DFT results

r2SCAN run on Ca4PdAg2 (R-3m) finished: DOS at the Fermi level = 0.50 per eV per atom
r2SCAN+rVV10 run on BaSr2SnS4 (Imma) finished: Pugh ratio (K/G) = 1.79, vl = 4.75 km s⁻¹, transverse acoustic velocity = 2.69 km s⁻¹, mean sound velocity vm = 2.99 km s⁻¹, characteristic Debye temperature Θ = 293 K, minimal lattice thermal conductivity (k_min) = 0.61 W/(m·K)
r2SCAN run on CoNi2 (I4/mmm) finished: interband ε2 at 0.5 eV = 67, interband ε2 at 0.75 eV = 52, interband ε2 at 1 eV = 35, interband ε2 at 1.25 eV = 26, interband ε2 at 1.5 eV = 25, interband ε2 at 2 eV = 23
r2SCAN run on SrPt6Au6 (Immm) finished: PDOS(EF) of strontium 4d orbitals per eV per atom of Sr = 0.12, PDOS(EF) of platinum 5d orbitals per eV per atom of Pt = 0.67, PDOS(EF) of gold 5d orbitals per eV per atom of Au = 0.17
r2SCAN run on Ir4GeSi3 (Pm) finished: average imaginary part of the interband relative permittivity (800–2500 nm) = 8.4
r2SCAN+rVV10 run on Tl2BaThI8 (P2/m) finished: calculated spin-orbit-corrected direct band-gap energy = 2.54 eV
r2SCAN+rVV10 run on Cs3La2TbS6 (C2/m) finished: cell volume per atom = 31 Å³/atom
r2SCAN+rVV10 run on Cs2AgBiBr6 (Fm-3m) finished: G = 11.0 GPa, E-modulus = 29.1 GPa, Poisson's ratio ν = 0.33, density = 4.97 g/cm^3, modulus of hydrostatic compression = 27.8 GPa, AU = 0.48; vs observed: Young's modulus 22.6 GPa, bulk modulus 27.3 GPa